First-principles data

Calculations on the reaction AlCpI* → AlI* + (Cp)* on Al/Ir-terminated IrAl(110) with harmonic transition-state theory on RPBE//rev-vdW-DF2 (remark: an adsorbate's ring lies on the surface, and has nearly left its metal; DFT didn't follow the whole path) yield a log10 of the forward rate constant in s⁻¹ (200 °C) of 5.4, a log10 of the forward rate constant in s⁻¹ (300 °C) of 7.0 and a log10 of the forward rate constant in s⁻¹ (400 °C) of 8.1. With RPBE, we obtain for LuCu2 (space group Imma) (remark: not checked against measurements) a Fermi surface area summed over both spins of 25.0 Å⁻², a mean Fermi velocity of 5.99 ×10⁵ m/s and a density of states at the Fermi level of 0.528 states/(eV atom). With PBEsol, we obtain for the band of the bend of OH bonded to Hf and Si (one mode per cell) at the reacting site after the step Ge-O-H* + Hf(NMe2)4 → Ge-O-Hf(NMe2)3* + HNMe2 (earlier: GeCl4 binds at O-H and loses Cl as HCl, then H2O replaces the grafted group's Cl with OH, releasing HCl (three times)) on α-cristobalite SiO2(101) with 4.9 single silanols per nm² (1.6 nm² cell) (remark: not checked against measurements; the product may have lower forms) an infrared intensity (per cell, field normal to the surface) of 120 km/mol. Calculations on Cu on Y's site in cubic Y2O3 (space group Ia-3) (charge +1, spin 1/2, on the Y site with 6 O at a mean 2.28 Å, about C1 symmetry, nucleus: Y with 6 O at 2.20 to 2.29 Å, 2.27 Å from the atom with the most spin) with DD-PBE0 on HSE06 geometries yield a net spin on the atom (in its Voronoi cell) of -0.011 electrons. Calculations on the Nb-Ca pair (NbHf–CaHf) in monoclinic HfO$_{2}$ (charge 0, spin 1/2, about C1 symmetry, nucleus: Hf with 7 O at 2.04 to 2.20 Å, 2.09 Å from the atom with the most spin) with DD-PBE0 on HSE06 geometries (remark: this charge is never the stable one) yield a net spin on the atom (in its Voronoi cell) of -0.017 electrons. Calculations on a surface Ir atom (bonded to 9 Ir, and to Br of the adsorbate; 1.2 Å below the adsorbate-free surface's top heavy atom; one of 4 alike) beside reacted SiBr4 (split into Br2Si (on Ir and O) and 2 × Br (on Ir)) on Ir(111), with a quarter layer of O in fcc hollows (2×2) (coverage 0.98 per nm²) with r2SCAN on r2SCAN+rVV10 geometries (remark: other products may be lower) yield a Bader charge of Ir (ground state) of 0.02 e, a Bader charge of Ir (with the core hole, counting its charge) of -0.14 e and a range of the initial-state Ir 4f7/2 shifts over the like atoms (highest less lowest) of 0.25 eV. Calculations on the gas-phase insertion Ti(N(CH3)2)2Cl2 + SiCl2 → Ti(N(CH3)2)2(SiCl3)Cl with PBE0-D3(BJ)//ωB97X-D3(BJ) (remark: the same calculation in ωB97M-V missed its lab check on transition metals' reaction enthalpies) yield a reaction enthalpy at 298 K of -105.0 kJ/mol. With DD-RSH-CAM, we obtain for Ti-site Li (LiTi) in tetragonal TiPbO$_{3}$ a distance from the Li atom to its nearest neighbour, O (charge -1) of 1.93 Å, a displacement of the Li atom from the lattice site (charge -1) of 0.37 Å, a distance from the Li atom to its nearest neighbour, O (charge -2) of 1.97 Å, a displacement of the Li atom from the lattice site (charge -2) of 0.08 Å, a distance from the Li atom to its nearest neighbour, O (charge -3) of 1.94 Å and a displacement of the Li atom from the lattice site (charge -3) of 0.23 Å. With PBEsol, we obtain for a lone Sn adatom at a step of Rh(100) whose edge runs along a close-packed row (remark: the same calculation in r2SCAN+rVV10 missed its lab check on metal adatoms) an adsorption energy at the step's foot, from the free atom (negative if bound) of -6.075 eV. With HSE06, we obtain for Ti-site Rh (RhTi) in rutile TiO$_{2}$ (space group P4$_{2}$/mnm) (total magnetization 2 μB (charge +1) and 1 μB (charge 0), defect in a metastable atomic configuration at charges +1 and 0) (remark: depends on the cell's size; such values missed their lab check) an emission width at 0 K (electron capture at charge +1) of 0.47 eV. With r2SCAN, we obtain for a Ga atom (bonded to 4 O at 1.83 to 1.89 Å) (the highest in coupling of 3 such) in Ga-Zn-O in the amorphous phase (Ga:Zn at. ratio 2:1) (pristine, quenched model 7) (remark: such values missed their lab check; a learned potential made the glass) a quadrupole coupling C_Q of ⁷¹Ga of 18.3 MHz and a field-gradient asymmetry η of 0.89. With r2SCAN, we obtain for In_Zn-doped Zn$_{2}$SnO$_{4}$ (P$_{4122}$) at 12.5% site fraction, 3.1×10²¹ In/cm³ (supercell with periodic neutral dopants, first shell 4 O, lattice vectors of the undoped host (r2SCAN), local symmetry 2) (remark: not checked against measurements; another form is close in energy, and other methods may prefer it) a lattice strain along c if the cell were freed of 1.114 %, a lattice strain perpendicular to c if the cell were freed of 1.154 %, a linear lattice strain per dopant density of 3.70 Å³ and a calculated change in the band gap from the dopants' lattice strain alone of -0.141 eV.